{"formula": "Al2TeS4", "sg": "I4/m", "case": "at 600 K", "xc": "r2SCAN", "lattice thermal conductivity κL in the a direction [W/m·K]": 2.6, "b-direction phonon thermal conductivity kph [W/m·K]": 2.6, "κL along c [W/m·K]": 4.3}
{"formula": "RbNaO", "sg": "P4/nmm, tetragonal", "case": "hole-type charge carriers", "xc": "r2SCAN with spin–orbit coupling", "Seebeck coefficient S at T = 600 K and doping concentration 1e+18 cm⁻³ [μV K⁻¹]": 862, "Seebeck coefficient S at T = 600 K and doping concentration 1e+19 cm⁻³ [μV K⁻¹]": 664, "Seebeck coefficient S at T = 600 K and doping concentration 1e+20 cm⁻³ [μV K⁻¹]": 466, "Seebeck coefficient S at T = 600 K and doping concentration 1e+21 cm⁻³ [μV K⁻¹]": 276}
{"formula": "CsCuO", "sg": "Cmcm, orthorhombic", "case": "at 300 K", "xc": "r2SCAN+rVV10", "lattice thermal conductivity κL in the a direction [W/m·K]": 1.3, "b-direction phonon thermal conductivity kph [W/m·K]": 0.80, "κL along c [W/m·K]": 2.5}
{"formula": "Bi2O2Te", "sg": "I4/mmm, tetragonal", "case": "Te 3d level, reference: NiTe2, in space group 164", "xc": "r2SCAN", "EB referred to the valence-band maximum (VBM) [eV]": 571.68, "core-electron binding energy shift (ΔCEBE) [eV]": -0.94, "initial-state component of the XPS chemical shift [eV]": -1.52, "screening correction to the initial-state core-level shift [eV]": 0.58}
{"formula": "Sr3ZnCoO6", "sg": "C2/c", "xc": "r2SCAN+U", "u_rms(Co) along a at 298 K [Å]": 0.058, "rms vibrational amplitude of Co in the b direction at 298 K [Å]": 0.061, "rms thermal displacement of Co atoms parallel to c at 298 K [Å]": 0.058, "u_rms(O) along a at 298 K [Å]": 0.082, "rms vibrational amplitude of O in the b direction at 298 K [Å]": 0.082, "rms thermal displacement of O atoms parallel to c at 298 K [Å]": 0.084}
{"formula": "RbYTe2", "sg": "P63/mmc", "xc": "r2SCAN and r2SCAN+rVV10", "highest polar longitudinal optical phonon frequency [1/cm]": 195}
{"formula": "Pt5InP", "sg": "P4/mmm, tetragonal", "case": "hole-type charge carriers", "xc": "r2SCAN with spin–orbit coupling", "remark": "The undoped crystal's own electrons and holes change the coefficient by 10 μV/K or more up to 10²⁰ per cm³ at 300 K, up to 10²¹ at 600 K and up to 10²¹ at 900 K, and the second set's often at heavier doping and lower temperature too. Those values, of which some even have their sign reversed, hang on the overlap, and on giving electrons and holes the same relaxation time. r2SCAN can close a real gap. HSE06 gives these bands no gap", "Seebeck coefficient S at T = 600 K and doping concentration 1e+18 cm⁻³ [μV K⁻¹]": -3, "Seebeck coefficient S at T = 600 K and doping concentration 1e+19 cm⁻³ [μV K⁻¹]": -3, "Seebeck coefficient S at T = 600 K and doping concentration 1e+20 cm⁻³ [μV K⁻¹]": -2, "Seebeck coefficient S at T = 600 K and doping concentration 1e+21 cm⁻³ [μV K⁻¹]": 3}
{"formula": "Co2TiGe", "sg": "Fm-3m", "xc": "PBEsol", "room-temperature resistivity [uOhm cm]": 42.0}